orthorhombic FePRe (010) in Pnma, 3.7 Å thick layer | HSE06 | DOS within ~0.2 eV of EF: 0.289 states/eV per atom | DOS spin polarization near EF: 7.76 % | largest on-site spin moment: 3.240 μ_B
ZrV2Te6 in C2/m, sheet, 2 layers | rVV10 (remark: doubtful: the cells may differ in a second way, such as a distortion that only some of them made, so their differences needn't come from the stated change) | DOS within ~0.2 eV of EF: 0.588 states/eV per atom | DOS spin polarization near EF: 64.63 % | largest on-site spin moment: 1.469 μ_B
Sc4RhGa3 in P4/mmm, (110) surface, 11.6 Å film | r2SCAN+SOC (remark: doubtful) | DOS within ~0.2 eV of EF: 0.618 states/eV per atom
Cu5Al, (10-10) film, about 8 Å thick ({11-20} on the underlying hexagonal axes) | SOGGA | DOS within ~0.2 eV of EF: 0.337 states/eV per atom